Formula, Symmetry, System, Functional, Result
cinnabar-type CdTe, -, +1% uniaxial strain parallel to [1-100], Stillinger-Weber (force field), lowest optical phonon at the zone centre (negative if imaginary) 14.30 cm⁻¹
Na3Sr3AsSb2, P-62m, at 1.5 GPa, WC, calculated band gap 1.11 eV
BaSn2Te3, P-3m1, -, PET-OMat-S (machine-learned potential), bulk modulus 35 GPa
HfZr2C2, R-3m, -, r²SCAN, resistivity from phonons at 300 K (in the basal plane) 17.43 μΩ cm; resistivity from phonons at 300 K (along c) 36.52 μΩ cm; electron-phonon coupling constant λ 0.199; electrons' mean free path at 300 K 10.20 nm
RuCu2Ti, F-43m, -, r²SCAN, density of states within about 0.2 eV of the Fermi level 0.296 states/eV per atom; mean Fermi velocity 3.841 10⁵ m/s
Co3Ni, P-6m2, -, PBEsol+SOC, "density of states within about 0.4 eV of the Fermi level 1.041 states/eV per atom; largest spin moment on one atom 1.627 μB; largest orbital moment on one atom, in size 0.071 μB"
Ga2AlN2Sb, Cm, -, LDA, energy of formation -0.60 eV per atom
CuIn2, I4/mcm, on the lattice of AuIn2, optB86b-vdW, calculated band gap 0.00 eV